Computed values

PBEsol predicts that RP-structured Sr3Hf2O7 ((001) film at 0% biaxial strain, space group Cmc21, the ideal Ruddlesden-Popper cell's axes a ≤ b, single domain at 0 K and fixed strain) (remark: not checked against measurements) has a lowest principal static dielectric constant of 17.7, a middle principal value of the diagonalised static permittivity tensor of 24.4 and a max. principal static k-value of 32.7.
r2SCAN+rVV10 with PBEsol's Born charges and ε∞ gives SrTiO3 (perovskite, 4 f.u. cell, 1 Ba in place of Sr) ((110) film at +2% biaxial strain, space group Pm, pseudocubic axes a ≤ b, single domain at 0 K and fixed strain) (remark: this method missed its lab check; for one orientation of the dopants; the cell is polar, so this may be a frozen ferroelectric's response; omits the quantum motion that keeps real SrTiO3 non-polar) a lowest principal static dielectric constant of 39.8, a middle principal value of the diagonalised static permittivity tensor of 95.9 and a max. principal static k-value of 115.
PBEsol gives a rutile TiO2 supercell (8 formula units) containing 2 interstitial Li plus 2 La substituting for Ti (lowest arrangement found, stress-free, space group Ima2, the ideal rutile cell's axes a ≤ b, single domain at 0 K and fixed strain) (remark: the same calculation in r2SCAN+rVV10 missed its lab check; undoped rutile TiO2 comes out much too soft) a lowest principal static dielectric constant of 21.6, a middle principal value of the diagonalised static permittivity tensor of 27.0 and a max. principal static k-value of 40.9.
r2SCAN+rVV10 with PBEsol's Born charges and ε∞ gives perovskite NaTaO3 ((001) film at +1% biaxial strain, space group P21/m, pseudocubic axes a ≤ b, single domain at 0 K and fixed strain) (remark: this method missed its lab check; a very soft mode makes the permittivity uncertain normal to the film; the soft mode is very sensitive to the pseudopotentials) a lowest principal static dielectric constant of 91.9, a middle principal value of the diagonalised static permittivity tensor of 223 and a max. principal static k-value of 1210.
r2SCAN+rVV10 with PBEsol's Born charges and ε∞ gives anatase TiO2 with 2 In for Ti and 1 O vacancy in 8 formula units (lowest arrangement found, stress-free, space group P1, the ideal anatase cell's axes a ≤ b, single domain at 0 K and fixed strain) (remark: this method missed its lab check; the anatase cell is probably only metastable; the anatase cell is partly reconstructed) a lowest principal static dielectric constant of 19.3, a middle principal value of the diagonalised static permittivity tensor of 23.2 and a max. principal static k-value of 32.5.
PBEsol gives SrTiO3 (perovskite, 8 f.u. cell, 5 Zr in place of Ti) (one special quasirandom structure, stress-free geometry, space group P1, pseudocubic a ≤ b ≤ c, mechanically clamped single domain at 0 K) (remark: the same calculation in r2SCAN+rVV10 missed its lab check; the cell is polar, so this may be a frozen ferroelectric's response; omits the quantum motion that keeps real SrTiO3 non-polar) a lowest principal static dielectric constant of 44.0, a middle principal value of the diagonalised static permittivity tensor of 53.0 and a max. principal static k-value of 85.4.
PBEsol gives anatase TiO2 with 1 La for Ti and 1 V for Ti in 8 formula units (lowest arrangement found, stress-free, space group P1, the ideal anatase cell's axes a ≤ b, single domain at 0 K and fixed strain) (remark: the same calculation in r2SCAN+rVV10 missed its lab check; a very soft mode makes the permittivity uncertain along one axis; functionals disagree over twofold along one direction; functionals give different space groups; the cell is polar, so this may be a frozen ferroelectric's response) a lowest principal static dielectric constant of 22.3, a middle principal value of the diagonalised static permittivity tensor of 36.2 and a max. principal static k-value of 321.
r2SCAN+rVV10 with PBEsol's Born charges and ε∞ gives rutile-phase TiO2 containing 1 Zn and 2 Sb in place of Ti atoms per 8 formula units (lowest-energy configuration found, relaxed at zero stress, space group Imm2, ideal rutile axes a ≤ b, single domain, clamped, 0 K) (remark: this method missed its lab check; functionals disagree over twofold along one direction; the cell is polar, so this may be a frozen ferroelectric's response; undoped rutile TiO2 comes out much too soft) a lowest principal static dielectric constant of 33.7, a middle principal value of the diagonalised static permittivity tensor of 67.5 and a max. principal static k-value of 217.
r2SCAN+rVV10 with PBEsol's Born charges and ε∞ predicts that CaTiO3 (perovskite, 8 f.u. cell, 1 Ge in place of Ti) (unstressed P-1 cell, pseudocubic setting a ≤ b ≤ c, monodomain, constant strain, 0 K) (remark: this method missed its lab check; functionals disagree over twofold along one direction; r2SCAN+rVV10 overestimates undoped CaTiO3's permittivity) has a lowest principal static dielectric constant of 155, a middle principal value of the diagonalised static permittivity tensor of 211 and a max. principal static k-value of 224.
r2SCAN+rVV10 with PBEsol's Born charges and ε∞ predicts that a rutile TiO2 supercell (8 formula units) containing 2 interstitial Li plus 2 Y substituting for Ti (lowest arrangement found, stress-free, space group Ima2, the ideal rutile cell's axes a ≤ b, single domain at 0 K and fixed strain) (remark: this method missed its lab check; functionals disagree over twofold along one direction; functionals disagree on how polar it is; the cell is polar, so this may be a frozen ferroelectric's response; undoped rutile TiO2 comes out much too soft) has a lowest principal static dielectric constant of 20.7, a middle principal value of the diagonalised static permittivity tensor of 41.3 and a max. principal static k-value of 49.6.
PBEsol gives PrScO3 perovskite (Pnma (No. 62), zero-stress lattice, pseudocubic setting a ≤ b ≤ c, mechanically clamped single domain at 0 K) a lowest principal static dielectric constant of 23.5, a middle principal value of the diagonalised static permittivity tensor of 25.2 and a max. principal static k-value of 27.3.
r2SCAN+rVV10 with PBEsol's Born charges and ε∞ gives perovskite SrTiO3 ((110) film at +2% biaxial strain, space group Cc, pseudocubic axes a ≤ b, single domain at 0 K and fixed strain) (remark: this method missed its lab check; the cell is polar, so this may be a frozen ferroelectric's response; omits the quantum motion that keeps real SrTiO3 non-polar) a lowest principal static dielectric constant of 59.9, a middle principal value of the diagonalised static permittivity tensor of 117 and a max. principal static k-value of 166.
LDA predicts that Al-substituted rutile TiO2 (16-f.u. supercell, 2 Al_Ti, 1 oxygen vacancy) (lowest arrangement found, (100) film at 0% biaxial strain, space group Fmm2, the ideal rutile cell's axes, single domain at 0 K and fixed strain) (remark: the same calculation in r2SCAN+rVV10 missed its lab check; functionals give different space groups; undoped rutile TiO2 comes out much too soft) has a lowest principal static dielectric constant of 60.1, a middle principal value of the diagonalised static permittivity tensor of 102 and a max. principal static k-value of 436.
r2SCAN+rVV10 with PBEsol's Born charges and ε∞ predicts that TiO2 with a rutile-type crystal structure ((110) film clamped to the lattice of MoO2, space group Imma, the ideal rutile cell's axes a ≤ b, single domain at 0 K and fixed strain) (remark: this method missed its lab check; undoped rutile TiO2 comes out much too soft) has a lowest principal static dielectric constant of 37.1, a middle principal value of the diagonalised static permittivity tensor of 68.8 and a max. principal static k-value of 88.2.
PBEsol gives a (110) superlattice of rutile TiO2 and HfO2 (3 and 1 cation planes in turn, stress-free, space group Pm, the ideal rutile cell's axes a ≤ b, single domain at 0 K and fixed strain) (remark: the same calculation in r2SCAN+rVV10 missed its lab check; the rutile cell can't hold a distortion that may lower it; the cell is polar, so this may be a frozen ferroelectric's response; undoped rutile TiO2 comes out much too soft) a lowest principal static dielectric constant of 25.9, a middle principal value of the diagonalised static permittivity tensor of 91.5 and a max. principal static k-value of 198.
PBEsol predicts that SrTiO3 (perovskite, 4 f.u. cell, 3 Ba in place of Sr) (lowest arrangement found, (110) film clamped to the lattice of SrRuO3, space group Pmm2, pseudocubic axes a ≤ b, single domain at 0 K and fixed strain) (remark: the same calculation in r2SCAN+rVV10 missed its lab check; for one orientation of the dopants; the cell is polar, so this may be a frozen ferroelectric's response; omits the quantum motion that keeps real SrTiO3 non-polar) has a lowest principal static dielectric constant of 51.3, a middle principal value of the diagonalised static permittivity tensor of 69.3 and a max. principal static k-value of 249.
r2SCAN+rVV10 with PBEsol's Born charges and ε∞ gives silicon-alloyed rutile TiO2 containing 1 Si in place of Ti per 16 formula units (stress-free, space group Fmmm, the ideal rutile cell's axes a ≤ b, single domain at 0 K and fixed strain) (remark: this method missed its lab check; functionals disagree on whether it's polar; undoped rutile TiO2 comes out much too soft) a lowest principal static dielectric constant of 145, a middle principal value of the diagonalised static permittivity tensor of 150 and a max. principal static k-value of 379.
LDA predicts that Y-substituted anatase TiO2 with 4 Y on the Ti sublattice and 2 vacancies on the O sublattice per 8 f.u. (stress-free C2/c cell, most stable atomic arrangement found, axes from the ideal anatase lattice (a ≤ b), evaluated for a single domain at 0 K with strain clamped) (remark: the same calculation in r2SCAN+rVV10 missed its lab check; the anatase cell is probably only metastable; the anatase cell is partly reconstructed) has a lowest principal static dielectric constant of 10.8, a middle principal value of the diagonalised static permittivity tensor of 10.8 and a max. principal static k-value of 26.2.
LDA predicts that anatase TiO2 with 1 Y for Ti and 1 interstitial Li in 8 formula units (lowest arrangement found, stress-free, space group Cm, the ideal anatase cell's axes a ≤ b, single domain at 0 K and fixed strain) (remark: the same calculation in r2SCAN+rVV10 missed its lab check; a very soft mode makes the permittivity uncertain along one axis; functionals give different space groups; the cell is polar, so this may be a frozen ferroelectric's response) has a lowest principal static dielectric constant of 20.7, a middle principal value of the diagonalised static permittivity tensor of 42.7 and a max. principal static k-value of 188.
r2SCAN+rVV10 with PBEsol's Born charges and ε∞ predicts that the 8-formula-unit anatase TiO2 supercell with 1 Si substituted for Ti ((101) film at -2% biaxial strain, space group Cm, the ideal anatase cell's axes, single domain at 0 K and fixed strain) (remark: this method missed its lab check) has a lowest principal static dielectric constant of 21.7, a middle principal value of the diagonalised static permittivity tensor of 32.0 and a max. principal static k-value of 45.1.
PBEsol gives perovskite SrTiO3 with 2 Ga substituting for Ti and 1 O vacancy per 8 formula units (minimum-energy configuration among those sampled, fully optimized, Pm symmetry, a ≤ b ≤ c in pseudocubic notation, monodomain, clamped-cell response at 0 K) (remark: the same calculation in r2SCAN+rVV10 missed its lab check; a very soft mode makes the permittivity uncertain along one axis; functionals disagree over twofold along one direction; the cell is polar, so this may be a frozen ferroelectric's response; its symmetry isn't settled; omits the quantum motion that keeps real SrTiO3 non-polar) a lowest principal static dielectric constant of 134, a middle principal value of the diagonalised static permittivity tensor of 155 and a max. principal static k-value of 3990.
r2SCAN+rVV10 with PBEsol's Born charges and ε∞ predicts that NaCl-type MgO with 2 Be substituted for Mg per 16 formula units (lowest arrangement found, stress-free, space group Cc, pseudocubic axes a ≤ b ≤ c, single domain at 0 K and fixed strain) (remark: this method missed its lab check; r2SCAN+rVV10 misses the rise in permittivity seen in real (Be,Mg)O films) has a lowest principal static dielectric constant of 9.22, a middle principal value of the diagonalised static permittivity tensor of 9.72 and a max. principal static k-value of 9.87.
LDA predicts that the 8-formula-unit SrTiO3 perovskite supercell with 1 Y substituted for Ti and 1 F for O (minimum-energy configuration among those sampled, fully optimized, P1 symmetry, a ≤ b ≤ c in pseudocubic notation, monodomain, clamped-cell response at 0 K) (remark: the same calculation in r2SCAN+rVV10 missed its lab check; the cell is polar, so this may be a frozen ferroelectric's response; omits the quantum motion that keeps real SrTiO3 non-polar) has a lowest principal static dielectric constant of 48.8, a middle principal value of the diagonalised static permittivity tensor of 62.5 and a max. principal static k-value of 77.0.
PBEsol gives LaAlO3 perovskite (stress-free, space group Imma, pseudocubic axes a ≤ b ≤ c, single domain at 0 K and fixed strain) a lowest principal static dielectric constant of 25.1, a middle principal value of the diagonalised static permittivity tensor of 26.1 and a max. principal static k-value of 29.0.
r2SCAN+rVV10 with PBEsol's Born charges and ε∞ gives rutile TiO2 with 4 Ta_Ti + 1 V_Ti per 16 f.u. (most stable of the configurations considered, sp. gr. F222, a ≤ b (ideal rutile axes), single domain at 0 K, cell fixed at its stress-free shape and volume) (remark: this method missed its lab check; the rutile cell can't hold a distortion that may lower it; functionals disagree on whether it's polar; undoped rutile TiO2 comes out much too soft) a lowest principal static dielectric constant of 119, a middle principal value of the diagonalised static permittivity tensor of 171 and a max. principal static k-value of 1310.
r2SCAN+rVV10 with PBEsol's Born charges and ε∞ predicts that anatase TiO2 co-doped with 1 Bi substituting for Ti and 1 interstitial H per 8 formula units (most stable of the configurations tested, unstressed P1 structure, axes as in ideal anatase with a ≤ b, single-domain constant-strain values at 0 K) (remark: this method missed its lab check; the cell is polar, so this may be a frozen ferroelectric's response) has a lowest principal static dielectric constant of 27.3, a middle principal value of the diagonalised static permittivity tensor of 37.4 and a max. principal static k-value of 54.9.
r2SCAN+rVV10 with PBEsol's Born charges and ε∞ gives Zn-substituted rutile TiO2 (16-f.u. supercell, 1 Zn_Ti, 1 oxygen vacancy) (clamped single-domain crystal at 0 K, lowest-energy atomic arrangement found, optimized at zero stress, space group Cm, referred to ideal rutile axes a ≤ b) (remark: this method missed its lab check; the cell is polar, so this may be a frozen ferroelectric's response; undoped rutile TiO2 comes out much too soft) a lowest principal static dielectric constant of 117, a middle principal value of the diagonalised static permittivity tensor of 253 and a max. principal static k-value of 392.
PBEsol predicts that Al-substituted rutile TiO2 (8-f.u. supercell, 2 Al_Ti, 1 oxygen vacancy) (clamped single-domain crystal at 0 K, lowest-energy atomic arrangement found, optimized at zero stress, space group Cm, referred to ideal rutile axes a ≤ b) (remark: the same calculation in r2SCAN+rVV10 missed its lab check; a lower form of the rutile cell exists; undoped rutile TiO2 comes out much too soft) has a lowest principal static dielectric constant of 28.2, a middle principal value of the diagonalised static permittivity tensor of 29.4 and a max. principal static k-value of 78.3.
r2SCAN+rVV10 with PBEsol's Born charges and ε∞ gives LaLuO3 perovskite ((001) film, +1% epitaxial strain, P21/m phase, pseudocubic a ≤ b, monodomain, at constant strain and T = 0 K) (remark: not checked against measurements) a lowest principal static dielectric constant of 25.8, a middle principal value of the diagonalised static permittivity tensor of 31.0 and a max. principal static k-value of 34.9.
r2SCAN+rVV10 with PBEsol's Born charges and ε∞ gives the 4-formula-unit SrTiO3 perovskite supercell with 1 La substituted for Sr and 1 Al for Ti (lowest-energy site configuration examined, film of (001) orientation biaxially strained to 0%, P1 space group, pseudocubic axes with b ≥ a, single domain at 0 K with the lattice held fixed) (remark: this method missed its lab check; for one orientation of the dopants; the cell is polar, so this may be a frozen ferroelectric's response; omits the quantum motion that keeps real SrTiO3 non-polar) a lowest principal static dielectric constant of 60.3, a middle principal value of the diagonalised static permittivity tensor of 107 and a max. principal static k-value of 301.
LDA gives anatase TiO2:Lu (2 Lu replacing Ti, 1 O vacancy, 8-formula-unit cell) (most stable of the configurations tested, unstressed P1 structure, axes as in ideal anatase with a ≤ b, single-domain constant-strain values at 0 K) (remark: the same calculation in r2SCAN+rVV10 missed its lab check; the anatase cell is probably only metastable; the anatase cell is partly reconstructed) a lowest principal static dielectric constant of 14.1, a middle principal value of the diagonalised static permittivity tensor of 20.6 and a max. principal static k-value of 21.3.
PBEsol predicts that the 4-formula-unit perovskite SrTiO3 cell containing 1 Y and 1 Nb in place of Ti atoms (minimum-energy configuration among those sampled, fully optimized, P1 symmetry, a ≤ b ≤ c in pseudocubic notation, monodomain, clamped-cell response at 0 K) (remark: the same calculation in r2SCAN+rVV10 missed its lab check; the cell is polar, so this may be a frozen ferroelectric's response; omits the quantum motion that keeps real SrTiO3 non-polar) has a lowest principal static dielectric constant of 31.6, a middle principal value of the diagonalised static permittivity tensor of 39.1 and a max. principal static k-value of 50.8.